When the aqueous conversion of [Co(C3H4N2)(H2O)5]³⁺ (octahedral, singlet, ligand bound by 1 ring N, protonated at ring N) to [Co(C3H4N2)(H2O)5]³⁺ (octahedral, quintet, ligand bound by 1 ring N, protonated at ring N) (ligand, in any protonation state: imidazole) is calculated with ωB97M-V/SMD//B3LYP-D4 with no outer waters (remark: not checked against measurements; a species may have a lower form), the standard Gibbs energy change at 25 °C is -14.9 kJ/mol. When the aqueous complexation reaction Fe(H3SiO4)(H2O)5⁺ + H3SiO4⁻ = Fe(H3SiO4)2(H2O)4⁰ + H2O (ligand, in any protonation state: silicate) is calculated with PBE0-D3(BJ)/SMD//B3LYP-D4 with no outer waters (remark: the same calculation in ωB97M-V/SMD missed its lab check; the method's mean absolute error on like measurements is 10.0 log units), the lg K for complex formation at 25 °C is 7.2. When an H atom (neighbours Zn at 1.59 Å (which has 2 O), Zn at 1.94 Å (2 O); nearest O at 2.79 and 2.85 Å) at an O vacancy holding one H (charge -1; as H on metal; the missing O was bonded to 1 Ga and 2 Zn; nearest metals Zn at 1.2 Å, Zn at 1.8 Å, Ga at 1.9 Å, Zn at 3.3 Å and Ga at 3.8 Å) in low-density a-InGaZnO4 (ρ = 5.53 g/cm³) is calculated with LAK on r2SCAN geometries (remark: such values missed their lab check, which had only other elements; a learned potential made the glass; it may ionize in a larger cell; metals trap two of the electrons, and in HSE06 such forms are almost never as stable as charge +1), the ²H quadrupole coupling constant C_Q is 0.053 MHz and the electric-field-gradient (EFG) asymmetry η is 0.44. We ran ωB97X-D3(BJ) on the transition state of the gas-phase ligand exchange Ni(Me-amd)2 + BH3 → NiH(Me-amd) + BH2N(C(CH3)(NCH3))(CH3) (singlet path, step 1 of 2; Me-amd: N,N'-dimethylacetamidinate) (remark: spin-contaminated) and found that its boron–nitrogen distance for the bond that the reaction forms is 1.61 Å and its B-N MBO (bond formed on reaction) is 0.66. When the protonolysis reaction RuCl2(CO)3(g) + N2H4(g) → Ru(NH2NH)Cl(CO)3(g) + HCl(g) is calculated with CCSD(T)//ωB97X-D3(BJ) (remark: the same calculation in ωB97M-V missed its lab check on transition metals' reaction enthalpies), the enthalpy of reaction at 298 K is -61.7 kJ/mol. We ran DFT-r2SCAN on heavily tellurium-doped GaAlAs2 (P-4m2) with 6.25% arsenic-site substitution (1.4×10²¹ cm⁻³) (long-range-ordered alloy, regularly spaced neutral dopants, constrained to the pristine r2SCAN cell, no SO coupling) (remark: not checked against measurements; the sampled k-points may miss some valleys) and found that its height of the Fermi level above the conduction band bottom is 0.539 eV. When the band of the O-H stretch of hydrogen-bonded OH bonded to two Zr (one mode per cell) at the reacting site after the step O-H* + HfCl4 → O-HfCl3* + HCl on hydroxylated monoclinic ZrO2(001) (bridging OH density 7.5 nm⁻²) (lateral cell size 1.1 nm²) is calculated with r2SCAN+rVV10 (remark: not checked against measurements; the product may have lower forms), the infrared intensity per cell for polarization perpendicular to the surface is 2.1 km/mol. We ran PBEsol on HSE06 geometries on Ta on Hf's site in HfZrO4 (Pc) (polar orthorhombic phase, Hf and Zr in alternate (001) planes, charge -2, spin 1/2, about C1 symmetry, nucleus: O with 1 Ta at 2.06 Å, 1 Hf at 2.13 Å and 1 Zr at 2.15 Å, 2.06 Å from the atom with the most spin) (remark: this charge is never the stable one) and found that its Fermi contact hyperfine coupling a_iso of ¹⁷O is 1.30 MHz, its ¹⁷O anisotropic HFCC A_aniso (A∥ = A_iso + 2A_aniso) is -3.40 MHz, its ¹⁷O nuclear quadrupole coupling e²Qq/h is 2.04 MHz and its atomic spin population (Voronoi partitioning) is 0.040 electrons.